Calculated properties

compound, system, method, remark, result
isolated slab with 6 metal-atom layers built from bulk P21/c ZrO2 in the (001) orientation, "2×1 cell, bare, 1 Al_Zr + 1 H_i per 54 Å² cell, dopants in the middle layers", one-shot HSE06 on r2SCAN+rVV10 orbitals and geometries, not checked against measurements, "ΔE_sol(Al) (corundum + H2O in, monoclinic ZrO2 out) 0.964 eV per Al"
unsupported (001) nanosheet comprising 6 cationic layers of antipolar Pbca-HfO2, "Miller indices on a 10.0 × 5.2 × 5.0 Å lattice, bare, 1 Al dopant(s) on Hf sites + 1 H interstitial(s) per 52 Å², dopants in cation layer 2", LDA on r2SCAN+rVV10 geometries, not checked against measurements; includes a lasting rearrangement of the host; includes a move of the H to the surface, "ΔE_sol(Al) (corundum + H2O in, monoclinic HfO2 out) -0.793 eV per Al; dopant-induced shift in the vacuum-level step ΔE_vac (dopant side minus far side) -0.92 eV"